First-principles data

compound; space group; theory; bulk modulus [GPa]
YbSe₂; P4/nmm; r2SCAN; 66
Ti₅C₄N; R3̄m; r2SCAN; 269
La2Mg4RhCu; Amm2; r2SCAN; 51
YNiCu₂; Cmcm; r2SCAN; 109